Calculated properties

Within PBEsol, HfO2: the (−111) surface of monoclinic HfO2 with 2 F and 1 H added, structure 91c096 is found to have an E − E_initial of -1.97 eV.
configuration 233025 of the defect formed by inserting 3 oxygen atom(s) into silicon was studied in PBEsol, where its E − E_initial equals -0.24 eV.
SiO2: α-quartz with 1 N and 1 O added, in charge state −2, structure 560f75 was studied in PBEsol, where its E − E_initial equals -0.57 eV.
Within PBEsol, GaN: GaN with 2 Ga and 1 Mg added, in charge state +2, structure c1a3cd is found to have an E − E_initial of -0.21 eV.
Within r²SCAN, AlN host cell + 1 B + 1 Sc + 1 H − 2 Al (total charge −1, geometry 09539b) is found to have an E − E_initial of -2.29 eV.